Simulation summary

a single Mo adatom on Cu(100) by r²SCAN+rVV10 → exchange-reaction energy with a surface atom -0.514 eV